Simulation summary

At the DFT-r2SCAN level, Th3Tb in Pm-3m (remark: 4f moments left out) shows a magnetization M of 0.0 Bohr magnetons per atom.

At the DFT-r2SCAN level, ZnMg8N6 in C2/m shows a magnetization M of 0.0 Bohr magnetons per atom.

At the DFT-HSE06 level, NiBi2O6 in P42/mnm shows a magnetization M of 0.0 Bohr magnetons per atom.

According to DFT-r2SCAN, Bi2Sn2La5 in Cmce has a magnetization M of 0.1 Bohr magnetons per atom.

At the DFT-r2SCAN level, NaCl-type holmium monotelluride (remark: 4f moments left out) shows a magnetization M of 0.0 Bohr magnetons per atom.

At the DFT-r2SCAN level, Sn2CuCoSc2 in Pmc21 shows a magnetization M of 0.0 Bohr magnetons per atom.

According to r2SCANh, Mg15SrSe8S8 in Fmm2 has a magnetization M of 0.0 Bohr magnetons per atom.

According to DFT-r2SCAN, InY3O6 in P1 has a magnetization M of 0.0 Bohr magnetons per atom.